In3Al3AsSb5 (Pmm2), (001) in-plane biaxial strain of +2%
functional: r²SCAN
energy relative to the unstrained cell: 5.706 meV/atom
mean in-plane stress, positive in tension: 1.449 GPa

Si3Ge2Sn (P3m1), +3.6% biaxial strain in the (0001) plane, other dimensions held
functional: GFN1-xTB (tight binding)
energy relative to the unstrained cell: 27.40 meV/atom
mean in-plane stress, positive in tension: 4.422 GPa

SnGe2SiO8 (C2/m), +1% uniaxial strain along [001]
functional: MACE-MPA-0 (machine-learned potential)
energy relative to the unstrained cell: 0.637 meV/atom
uniaxial stress, positive in tension: 2.061 GPa

SrTiO3 (Amm2), -3% [001] uniaxial strain
functional: PBEsol
energy relative to the unstrained cell: 9.480 meV/atom
uniaxial stress, positive in tension: -8.750 GPa